DFT results

PET-MAD-S 1.6 (machine-learned potential) predicts that hexagonal Zr2RuSi (#194) has a mean atomic volume of 19 A^3/atom.

MACE-MPA-0 (machine-learned potential) predicts that YNi2B2C (I4/mmm) (-1% biaxial strain in the (001) plane) has a mean atomic volume of 11 A^3/atom.